| crystal | system | functional | remark | result |
|---|---|---|---|---|
| pristine Ru(10-10) | reaction SiMe3(NMe2) → C5H14NSi* + H* (by C-H scission; SiMe3(NMe2) = (dimethylamino)trimethylsilane), 0.92 nm² surface unit cell, gas-phase pressure of 10 Pa | transition-state theory on rev-vdW-DF2//r²SCAN+rVV10 | this method missed its lab check on sticking probabilities; assumes that the H is carried off; its electronic state is in doubt; r2SCAN+rVV10's magnetism here may be an artefact | log10 of the site-normalized net reaction rate in s⁻¹ at 150 °C, with competing channels neglected 4.4; log10 of the site-normalized net reaction rate in s⁻¹ at 250 °C, with competing channels neglected 4.3; log10 of the site-normalized net reaction rate in s⁻¹ at 350 °C, with competing channels neglected 4.3; log10 of the site-normalized net reaction rate in s⁻¹ at 450 °C, with competing channels neglected 4.3 |
| gas-phase dissociative electron attachment e⁻ + Nb(O)Me2 → Nb(O)Me⁻ + CH3 | - | r²SCAN-D4//ωB97X-D3(BJ) | not checked against measurements; a ground state's spin is unsure | reaction threshold energy from thermochemistry at 0 K 1.89 eV |
| loss of one H atom from adsorbed CH3NC to the Al/Ir-terminated IrAl(110) surface, leaving CH2NC* and H* | - | r²SCAN+rVV10//rev-vdW-DF2 | not checked against measurements | ΔE_rxn (species adsorbed separately) 0.20 eV |
| gas-phase dissociation GeMeEt → GeEt + CH3 | - | ωB97M-V//ωB97X-D3(BJ) | not checked against measurements | bond dissociation energy at 0 K 2.74 eV |